DFT results

diamond cubic Si, Pt–O defect pair (Pt<sub>Si</sub>–O<sub>i</sub>), charge -1, spin 1/2, about Cs symmetry, nucleus: Si with 4 Si at 2.35 to 2.37 Å, 3.81 Å from the atom with the most spin, mean of 2 alike
functional: HSE06
remark: sensitive to the k-mesh; rough, as it's sensitive to the k-mesh; the isotropic part lacks core polarization
²⁹Si A-tensor principal component of least magnitude: -26.5 MHz
intermediate-magnitude principal value of the ²⁹Si hyperfine tensor: -28.4 MHz
silicon-29 hyperfine interaction along the principal axis of strongest coupling: -38.0 MHz